Computed values

unmodified tantalum (110), ordered monolayer of the phosphonic acid C6H7O3P (R-PO(OH)2 → RPO3H* + ½ H2, R = phenyl)
functional: r2SCAN+rVV10 on rev-vdW-DF2 geometries
remark: not checked against measurements; a small difference, which magnifies errors; at one density or more, a ring has leant over, and binds through its carbons; at one density or more, a proton has passed between the heads, so the equation gives their average form
differential reaction energy per molecule from 3.72 to 4.35 molecules/nm² (negative = favorable): -1.5 eV